Computed values

rutile TiO2 (P42/mnm), interstitial N
functional: r2SCAN
Bader charge of the N atom (defect charge +5): 0.84 e